Calculated properties

Zn2PBr (I-42d)
functional: the study of doping limits (r2SCAN, against HSE06's band edges)
p-type Fermi-level pinning energy above the valence-band maximum: 0.75 eV
n-type Fermi-level pinning position below the conduction band edge: 0.86 eV
minimum of the electron and hole doping limits: 0.75 eV

CsRbSmYS4 (Pmma)
functional: the study of doping limits (r2SCAN, against HSE06's band edges)
p-type Fermi-level pinning energy above the valence-band maximum: 0.09 eV
n-type Fermi-level pinning position below the conduction band edge: -0.69 eV